{"formula": "clean, unfunctionalized surface of amorphous Al2O3", "case": "reaction HfCl4 → HfCl3* + Cl*, at a gas pressure of 10 Pa, in a 1.11 nm² simulation cell", "xc": "transition-state theory on ωB97M-V//r2SCAN+rVV10", "remark": "r2SCAN+rVV10 missed its lab check on sticking probabilities; one patch of a glass that a learned potential made; the product can fall back, so it assumes a further step that takes 1 s", "log10 of the net rate per site in s⁻¹, ignoring competing reactions (150 °C)": 2.2, "log10 of the net rate per site in s⁻¹, ignoring competing reactions (250 °C)": 1.8, "log10 of the net rate per site in s⁻¹, ignoring competing reactions (350 °C)": 1.6, "log10 of the net rate per site in s⁻¹, ignoring competing reactions (450 °C)": 1.4}
{"formula": "bare Ru(0001)", "case": "reaction [C4H9O3P]H* + HfCp(NMe2)3 → [C4H9O3P]Hf(C5H5)(NMe2)2* + HNMe2 (HfCp(NMe2)3 = (cyclopentadienyl)tris(dimethylamido)hafnium) at a full inhibitor layer of butylphosphonic acid (bound by BuPO3H2 → PC4H10O3* + ½ H2; 5.7 per nm²), less one molecule per cell,, 1.57 nm² cell, gas at 10 Pa", "xc": "transition-state theory on rev-vdW-DF2//r2SCAN+rVV10", "remark": "not checked against measurements; a spectator ligand has slipped on or left its metal; an unconfirmed saddle; the reference layer relaxed to a lower form; the separated products may be too high; with estimated vibrations", "log10 of the net rate per site in s⁻¹, ignoring competing reactions (150 °C)": -28.5, "log10 of the net rate per site in s⁻¹, ignoring competing reactions (250 °C)": -24.4, "log10 of the net rate per site in s⁻¹, ignoring competing reactions (350 °C)": -21.6}
{"formula": "bare TiN(100)", "case": "reaction [C2H5O]* + MoOCl4 → Cl* + [C2H5O]MoOCl3 at a full inhibitor layer of ethanol (bound by EtOH → C2H5O* + ½ H2; 6.7 per nm²), 1.78 nm² cell, gas at 10 Pa", "xc": "transition-state theory on optB88-vdW//r2SCAN+rVV10", "remark": "not checked against measurements; each molecule is taken to wait as the bound ion; from a constrained structure, not a true saddle; the adsorbed precursor is ionized, so this holds only at about one per cell; with estimated vibrations", "log10 of the net rate per site in s⁻¹, ignoring competing reactions (250 °C)": -10.5, "log10 of the net rate per site in s⁻¹, ignoring competing reactions (400 °C)": -6.8, "log10 of the net rate per site in s⁻¹, ignoring competing reactions (550 °C)": -5.8}
{"formula": "amorphous Si3N4 with 4.3 NH2 and 4.3 NH per nm²", "case": "reaction CF3C2H4SH → C3H4F3S* + H* (by S-H scission, opening one of the surface's Si-N bonds), 1.16 nm² cell, gas at 10 Pa", "xc": "transition-state theory on rev-vdW-DF2//r2SCAN+rVV10", "remark": "this method missed its lab check on sticking probabilities; its edge-sharing tetrahedra may be unusually reactive; one patch of a glass that a learned potential made; the product can fall back, so it assumes a further step that takes 1 s; the slab has a lower form; with estimated vibrations", "log10 of the net rate per site in s⁻¹, ignoring competing reactions (150 °C)": -10.0, "log10 of the net rate per site in s⁻¹, ignoring competing reactions (250 °C)": -11.0, "log10 of the net rate per site in s⁻¹, ignoring competing reactions (350 °C)": -11.6, "log10 of the net rate per site in s⁻¹, ignoring competing reactions (450 °C)": -12.0}
{"formula": "amorphous SiO2 with 4.1×10¹⁴ OH/cm²", "case": "reaction O-[C3H9Si]* + HfCp(NMe2)3 → O-Hf(C5H5)(NMe2)2* + [C3H9Si]NMe2 (HfCp(NMe2)3 = (cyclopentadienyl)tris(dimethylamido)hafnium) at a full inhibitor layer of (dimethylamino)trimethylsilane (bound by SiMe3(NMe2) + H* → SiC3H9* + C2H7N; 2.8 per nm²), less one molecule per cell,, at a gas pressure of 10 Pa, in a 1.45 nm² simulation cell", "xc": "transition-state theory on ωB97M-V//r2SCAN+rVV10", "remark": "not checked against measurements; one patch of a glass that a learned potential made; the slab has a lower form; with estimated vibrations", "log10 of the net rate per site in s⁻¹, ignoring competing reactions (150 °C)": -23.4, "log10 of the net rate per site in s⁻¹, ignoring competing reactions (250 °C)": -19.7, "log10 of the net rate per site in s⁻¹, ignoring competing reactions (350 °C)": -17.1}
{"formula": "clean W(110)", "case": "reaction MeSO3H → CH3O3S* + H* (by C-H scission; MeSO3H = methanesulfonic acid), at a gas pressure of 10 Pa, in a 1.13 nm² simulation cell", "xc": "transition-state theory on rev-vdW-DF2//r2SCAN+rVV10", "remark": "this method missed its lab check on sticking probabilities; a lower path may exist; a lower, reacted state exists; assumes that the H is carried off; with estimated vibrations", "log10 of the net rate per site in s⁻¹, ignoring competing reactions (150 °C)": 4.2, "log10 of the net rate per site in s⁻¹, ignoring competing reactions (250 °C)": 3.4, "log10 of the net rate per site in s⁻¹, ignoring competing reactions (350 °C)": 2.8, "log10 of the net rate per site in s⁻¹, ignoring competing reactions (450 °C)": 2.3}
{"formula": "amorphous Ta2O5 with 4.7×10¹⁴ OH/cm²", "case": "reaction [C4H9O3P]H* + HfCl4 → [C4H9O3P]HfCl3* + HCl at a full inhibitor layer of butylphosphonic acid (bound by BuPO3H2 + OH* → PC4H10O3* + H2O; 4.7 per nm²), less one molecule per cell,, at a gas pressure of 10 Pa, in a 1.27 nm² simulation cell", "xc": "transition-state theory on HSE06-D3(BJ)//r2SCAN+rVV10", "remark": "not checked against measurements; a chelated product may be lower; from a constrained structure, not a true saddle; one patch of a glass that a learned potential made; the products lie above the transition state; the reference layer relaxed to a lower form; the slab has a lower form; with estimated vibrations", "log10 of the net rate per site in s⁻¹, ignoring competing reactions (150 °C)": 1.1, "log10 of the net rate per site in s⁻¹, ignoring competing reactions (250 °C)": 3.7, "log10 of the net rate per site in s⁻¹, ignoring competing reactions (350 °C)": 4.1}
{"formula": "amorphous TiO2 with 4.1 OH per nm²", "case": "reaction MoCl5 → MoCl4* + Cl* at a full inhibitor layer of acetylacetone (enol) (bound by Hacac + OH* → C5H7O2* + H2O; 2.0 per nm²), less one molecule per cell,, 1.46 nm² cell, gas at 10 Pa", "xc": "transition-state theory on r2SCAN+rVV10", "remark": "not checked against measurements; from a constrained structure, not a true saddle; one patch of a glass that a learned potential made; the product can fall back, so it assumes a further step that takes 1 s; the true top may be higher; with estimated vibrations", "log10 of the net rate per site in s⁻¹, ignoring competing reactions (250 °C)": -1.6, "log10 of the net rate per site in s⁻¹, ignoring competing reactions (400 °C)": -4.4, "log10 of the net rate per site in s⁻¹, ignoring competing reactions (550 °C)": -6.1}
{"formula": "bare Mo(110)", "case": "reaction SiH3(NiPr2) → SiH2(NiPr2)* + H* (SiH3(NiPr2) = (diisopropylamino)silane), 1.12 nm² cell, gas at 10 Pa", "xc": "transition-state theory on r2SCAN+rVV10", "remark": "this method missed its lab check on sticking probabilities; an upper limit; no saddle was found", "log10 of the net rate per site in s⁻¹, ignoring competing reactions (150 °C)": 4.3, "log10 of the net rate per site in s⁻¹, ignoring competing reactions (250 °C)": 4.3, "log10 of the net rate per site in s⁻¹, ignoring competing reactions (350 °C)": 4.3, "log10 of the net rate per site in s⁻¹, ignoring competing reactions (450 °C)": 4.2}
{"formula": "amorphous HfO2 with 6.7×10¹⁴ OH/cm²", "case": "reaction O-H* + Hf(NMe2)4 → O-Hf(NMe2)3* + HNMe2 (Hf(NMe2)4 = tetrakis(dimethylamido)hafnium) at a full inhibitor layer of benzenethiol (bound by PhSH + OH* → C6H5S* + H2O; 4.2 per nm²), at a gas pressure of 10 Pa, in a 1.19 nm² simulation cell", "xc": "transition-state theory on optB88-vdW//r2SCAN+rVV10", "remark": "not checked against measurements; a surface atom is drawn up, over an unknown barrier; from a constrained structure, not a true saddle; one patch of a glass that a learned potential made; other bonds change too; with estimated vibrations", "log10 of the net rate per site in s⁻¹, ignoring competing reactions (150 °C)": -30.5, "log10 of the net rate per site in s⁻¹, ignoring competing reactions (250 °C)": -25.7, "log10 of the net rate per site in s⁻¹, ignoring competing reactions (350 °C)": -22.4}